[r2SCAN+rVV10] non-crystalline HfO2 carrying 6.7 OH per nm² of surface, surface Hf atom (bonded to 6 O, and to Cl of the adsorbate; 3.2 Å below the adsorbate-free surface's top heavy atom) beside reacted SiMeCl3 (split into CH3Cl2Si (on O) and Cl (on Hf)), at a coverage of 0.84/nm² (remark: one small patch, and a learned potential made the glass; other products may be lower): shortest Hf–O bond length = 2.05 Å, maximum bond distance r_max(Hf–O) = 2.41 Å, substrate–adsorbate bond distance d(Hf–Cl) = 2.56 Å